Q: What does HSE06 give for V_O defect in amorphous In-Hf-Zn oxide, In/Hf/Zn = 3/1/2 (E$_F$ − E$_{CBM}$ = 0, Δμ = 0 with respect to ½O$_2$) (remark: a learned potential made the glass; not checked against measurements)?
A: The σ(E$_f$) over sites, q = +2 is 0.62 eV.

Task: estimate the ωB97M-V//ωB97X-D3(BJ) result for the gas-phase dissociation Sn(NMe2)2⁺ → Sn(NMe2) + NMe2⁺ (rearranged) (remark: not checked against measurements).
Answer: dissociation energy D_0 1.16 eV

Q: What does DD-PBE0 on HSE06 geometries give for a substitutional Ir impurity at the In site in bixbyite In$_2$O$_3$ [Ia$\bar{3}$, #206] (charge +2, spin 1, on the In site with 6 O at a mean 2.18 Å, about Ci symmetry, nucleus: In with 6 O at 2.10 to 2.41 Å, 3.39 Å from the atom with the most spin, mean of 2 alike)?
A: The NQCC of ¹¹⁵In is 226 MHz and the Voronoi spin population of the atom is 0.010 electrons.

Q: What does r2SCAN+rVV10 on rev-vdW-DF2 geometries give for an ordered monolayer of the phosphonic acid C6H7O3P (R-PO(OH)2 → RPO3H* + ½ H2, R = phenyl) on bare Pt(111) (remark: not checked against measurements; a small difference, which magnifies errors)?
A: The ΔE per added molecule (3.75 → 4.28 molecules/nm², ΔE < 0 favorable) is -1.3 eV.

Q: What does BEEF-vdW on rev-vdW-DF2 geometries give for an ordered monolayer of the carboxylic acid C7HF5O2 (R-COOH → RCOO* + H*, R = pentafluorophenyl, H* on a surface anion) on bare AlN(10-10) (2.59 molecules per nm², 2 per cell) (remark: not checked against measurements)?
A: The per-molecule reaction energy ΔE$_r$ (from the uncoated surface and gaseous reactant, ΔE$_r$ < 0 favorable) is -4.65 eV.

Q: What does LAK + Landauer transport give for the fcc Ir Σ3(111)[1$\bar{1}$0] symmetric tilt GB (coherent twin) with H solute (interstitial, 1.3 solute atoms/nm²) (remark: the same calculation in r2SCAN missed its lab check on pure metals' clean boundaries; the solute hardly binds there; the solute's site lies off the boundary plane; may not be converged)?
A: The segregation-induced change in GB specific resistance is 0.0049 fΩ m², the AR is 0.105 fΩ m², the average electron reflection coefficient is 16.3 % and the Landauer conductance divided by cross-sectional area is 1.557 ×10¹⁵ S/m².

Task: estimate the HSE06 result for Sr on Hf's site next to a vacancy of O in monoclinic HfO2 [P21/c] (on the O site with 3 Hf neighbours at a mean 2.08 Å, net spin 0 μB at charge 0 and 1 μB at charge -1) (remark: such values missed their lab check).
Answer: ΔE$_{rel}$ at q = 0, initial geometry q = -1 1.32 eV, Huang–Rhys factor on the q = 0 potential energy surface, starting from the q = -1 structure 43, effective phonon frequency ħΩ for charge state 0 in the 0/-1 configuration coordinate diagram 26 meV, ΔE$_{rel}$ at q = -1, initial geometry q = 0 1.35 eV, Huang–Rhys factor on the q = -1 potential energy surface, starting from the q = 0 structure 41 and effective phonon frequency ħΩ for charge state -1 in the 0/-1 configuration coordinate diagram 28 meV

Q: What does HSE06 on r2SCAN geometries give for an O atom (bonded to 2 Ga and 1 Zn; 3.68 Å from the defect) at interstitial H (charge -1; as a hydroxyl; nearest metals Zn at 2.3 Å, Zn at 2.4 Å, Ga at 2.6 Å, Zn at 2.9 Å and Ga at 2.9 Å) in amorphous oxide of Ga and Zn in the atomic ratio 1:1 (remark: such values missed their lab check; a learned potential made the glass; metals trap two of the electrons; includes a lasting rearrangement of the glass)?
A: The nuclear quadrupole coupling constant C_Q of ¹⁷O is 5.72 MHz.

Task: estimate the r²SCAN result for Ti diffusion along the (10-12)[1-210] symmetric tilt grain boundary in hcp Ru (remark: this method missed its lab check; may depend on the cell's width).
Answer: energy barrier for Ti interstitial or interstitialcy migration along [10$\bar{1}$$\bar{1}$] 1.44 eV

Q: What does r²SCAN give for an extra Sr atom in phosphosilicate glass with one P to eight Si (q = +2 e, averaged over the simulation cells) (remark: the glass is a bond-switching model)?
A: The Q$_{Bader}$(Sr) at the initial minimum of the migration path is 1.73 e, the M$_{tot}$ at the migration IS is 0.0 μ_B, the first-neighbor distance of Sr at the starting point of the migration path is 2.38 Å and the host strain energy at the start of the migration path is 1.20 eV.

Task: estimate the LC-ωPBE-D3(BJ)/SMD//B3LYP-D4 result for the aqueous cleavage of the Si-O bond of Si(OH)3-OCH3 (a cluster model of deposited SiO2) by water (helped by H3PO4) (3 further explicit waters, etchant at 1 mol/L, associative path) (remark: this method missed its lab check).
Answer: Gibbs free energy barrier at 25 °C (largest rise from the reactants or any preceding minimum) 69.5 kJ/mol and log10 of the per-bond transition state theory rate in s⁻¹ at 25 °C in 1 M etchant 0.6

Task: estimate the HSE06 on r2SCAN+rVV10 geometries result for anion-site Se-doped P21/c monoclinic ZrO$_2$ at 6.25% of anion sites (σ = 0, Zr$_{32}$O$_{60}$Se$_4$ supercell) (remark: not checked against measurements).
Answer: theoretical E$_g$ (counting any defect levels) 2.72 eV